First-principles data

We ran HSE06 hybrid DFT on Zn on Ga's site next to interstitial F in wurtzite GaN (P63mc) (charge -1, spin 1/2, about Cs symmetry, nucleus: Ga with 4 N at 1.94 to 1.95 Å, 4.14 Å from the atom with the most spin, mean of 2 alike) (remark: the isotropic part lacks core polarization) and found that its ⁶⁹Ga A-tensor eigenvalue of least magnitude is -0.29 MHz, its ⁶⁹Ga A-tensor eigenvalue of intermediate magnitude is -4.76 MHz and its principal value of A(⁶⁹Ga) with the greatest magnitude is -5.17 MHz.